Computed values

Within DFT-HSE06, K_i in low quartz (SiO2) (net magnetization 1 μB (q = 0), 0 μB (q = -1), metastable geometry for q = 0) (remark: one charge is never the lowest (negative U); such values missed their lab check) is found to have a PL band width W(0 K) for hole capture by the -1 state of 0.67 eV.
Au on C's site in C [Fd-3m] (in its lowest form at each charge) was studied in DFT-HSE06 (remark: the spin is unsure), where its CTL (+1/0) referenced to the valence band edge, cell volume changed hydrostatically by -1.5% equals 1.719 eV, its CTL (+1/0) referenced to the valence band edge, cell volume changed hydrostatically by +1.5% equals 1.672 eV, its ε(+1/0) − E_VBM at -2% (001) biaxial strain, lowest-energy orientation equals 1.684 eV, its ε(+1/0) − E_VBM at +2% (001) biaxial strain, lowest-energy orientation equals 1.542 eV, its (+1/0) charge transition level above the VBM at -1% strain under uniaxial stress along [110], most favorable defect orientation equals 1.725 eV and its (+1/0) charge transition level above the VBM at +1% strain under uniaxial stress along [110], most favorable defect orientation equals 1.667 eV.
Within RPBE on rescaled r²SCAN geometries, a freestanding 1.13 nm thick membrane with (110) surface orientation, made of tetragonal MoSi2 [I4/mmm] (thickness: 5 atomic layers, top-side adsorbate: ordered F at 5.6 atoms/nm², temperature: 300 K, transport direction: [1-1-1]) (remark: not checked against measurements) is found to have a ballistic conductance per unit width for a Fermi level shift of -0.2 eV of 7.44 G₀/nm, a ballistic conductance per unit width for a Fermi level shift of -0.1 eV of 5.34 G₀/nm, a ballistic conductance per unit width for a Fermi level shift of +0.1 eV of 4.01 G₀/nm and a ballistic conductance per unit width for a Fermi level shift of +0.2 eV of 4.89 G₀/nm.
A loss peak (mostly the O-H stretch of hydrogen-bonded OH bonded to two Al) in the infrared difference spectrum (after less before, reacting groups only, field normal to the surface, 20 cm-1 line width) of the step O-MoF5* + H2O → O-MoF4(OH)* + HF (earlier: MoF6 binds at O-H and loses F as HF) on hydroxylated α-Al2O3(0001) surface with 15.3 bridging OH groups per nm² (1.4 nm² surface cell) was studied in r²SCAN+rVV10 (remark: such values missed their lab check in r2SCAN+rVV10; the product may have lower forms), where its harmonic frequency equals 3824 1/cm.
dissociative ionization of gas-phase NbBr5 by electron impact to give NbBr4⁺ + Br + 2e⁻ was studied in B2GP-PLYP-D3(BJ)//ωB97X-D3(BJ) (remark: not checked against measurements), where its thermodynamic threshold (T = 0 K) equals 9.62 eV.
The reaction P-O + H2 → P-H + H-O of one molecule with one P-O bond in B/P co-doped amorphous silica (3 B and 2 P per 14 Si, Si28B6P4O75 supercell) (attack on P in one PO4 unit, breaking a representative 1.56 Å bond to the O that bridges 1 P and 1 Si at 147°) was studied in transition-state theory on r²SCAN+rVV10 (remark: not checked against measurements; the glass is a bond-switching model; the highest of 2 saddles; the H passes by way of another atom; a higher saddle may lie on the way; no tunnelling or back reaction), where its lg A at 25 °C (prefactor A in s⁻¹, incl. ZPVE contribution) equals 8.8, its log₁₀ of the elementary-step rate constant in s⁻¹ once the molecule has reached the bond, at 400 °C equals -8.4, its log10 of the reaction rate per bond in s⁻¹ at 400 °C, in equilibrium with the gas at 1 bar equals -10.6, its lg A at 400 °C (prefactor A in s⁻¹, incl. ZPVE contribution) equals 8.9, its log₁₀ of the elementary-step rate constant in s⁻¹ once the molecule has reached the bond, at 900 °C equals -1.2 and its log10 of the reaction rate per bond in s⁻¹ at 900 °C, in equilibrium with the gas at 1 bar equals -3.4.
Within DFT-r2SCAN, the rutile SnO2 (111)[1-10] symmetric tilt grain boundary (remark: from thin grains and few k-points, so it can be tenths of an eV off) is found to have a highest occupied level vs. bulk VBM of -0.02 eV and a lowest unoccupied level minus the bulk CBM of -0.09 eV.
A freestanding 1.95 nm thick membrane with (001) surface orientation, made of tetragonal WSi2 [I4/mmm] (15 atomic layers thick, terminated on each side by Si 1.29 Å above the next W plane before relaxation, current in the [010] direction at 300 K) was studied in PBEsol + non-self-consistent spin-orbit coupling on rescaled r²SCAN geometries (remark: not checked against measurements), where its width-normalised Sharvin conductance GSh/W equals 6.03 G₀/nm, its area-normalized ballistic conductance equals 0.240 ×10¹⁵ S/m², its ratio of ballistic conductance per cross-sectional area to that of the bulk equals 1.83 and its CRTA conductivity divided by the bulk value at identical τ equals 1.25.
perovskite SrTiO3 with 1 In for Ti and 1 Nb for Ti in 4 formula units (lowest arrangement found, stress-free, space group P1, pseudocubic axes a ≤ b ≤ c) was studied in DFT-PBEsol (remark: the same calculation in r2SCAN+rVV10 missed its lab check; functionals disagree on how polar it is; the cell is polar, so this may be a frozen ferroelectric's response; omits the quantum motion that keeps real SrTiO3 non-polar), where its frequency of the a-polarised soft phonon equals 120 1/cm, its soft-mode frequency (E ∥ b) equals 34 1/cm, its soft-mode frequency along the c axis equals 62 1/cm, its ratio of the soft-mode dielectric strength to the ionic permittivity along a equals 0.14, its relative weight of the soft mode in the phonon part of the permittivity (E ∥ b) equals 0.18 and its soft-mode share of the c-axis lattice permittivity equals 0.21.
the gas-phase dissociation ZrCpF3⁻ → ZrF3 + Cp⁻ was studied in ωB97M-V//ωB97X-D3(BJ) (remark: not checked against measurements), where its dissociation energy D_0 equals 2.60 eV.
a rutile cell of 8 TiO2 formula units in which 2 Sc and 1 W occupy Ti sites (zero-stress geometry, most favorable configuration found, SG Imm2) was studied in DFT-PBEsol (remark: not checked against measurements), where its lowest optical phonon frequency ω(Γ) for the 24-atom cell with no LO-TO correction equals 68 1/cm and its frequency of the highest zone-center optical mode (24 atoms per cell, no LO/TO splitting) equals 872 1/cm.
An O atom (bonded to 2 In and 1 Ga; 2.70 Å from the defect) at an O vacancy holding two H (charge 0; as two H on metals; the missing O was bonded to 2 In and 2 Ga; nearest metals Ga at 2.1 Å, In at 2.1 Å, Ga at 2.2 Å, In at 2.5 Å and Ga at 3.3 Å) in amorphous oxide of In and Ga in the atomic ratio 3:1 was studied in HSE06 on r²SCAN geometries (remark: such values missed their lab check; a learned potential made the glass), where its electric quadrupole coupling constant C_Q of the O-17 nucleus equals 4.82 MHz.